Cd2GeSiSb4 (space group I-4); HSE; calculated Eg: 0.5 eV
MgHg3S2Te2 (space group Pm, no. 6), -0.8% (001) biaxial strain; SevenNet-l3i5 (machine-learned potential); V/N: 31 Å³ per atom